Computed values

monoclinic ZrO2, Zr-site Ti, charge -1, spin 1/2, about C1 symmetry, nucleus: Ti with 7 O at 2.03 to 2.34 Å, part of the defect and with the most spin
functional: r2SCAN on HSE06 geometries
remark: transition-metal guests' couplings missed their lab check; much of the isotropic part may be the PAW potential's error; the orbital term is left out, and may be large; in a test radical the isotropic part was over 25% off the all-electron value
isotropic hyperfine parameter a for ⁴⁷Ti: 22.8 MHz

rutile (TiO2), Ti-site Ag, charge 0, spin 1/2, about D2h symmetry, nucleus: Ti with 6 O at 1.90 to 2.01 Å, 3.6 Å from the atom with the most spin, mean of 4 alike
functional: r2SCAN on HSE06 geometries
remark: hardly checked against measurements for such a metal; this charge is never the stable one; in a test radical the isotropic part was over 25% off the all-electron value
isotropic hyperfine parameter a for ⁴⁷Ti: -0.34 MHz
axial component of the ⁴⁷Ti hyperfine tensor, (A∥ − a_iso)/2: -0.68 MHz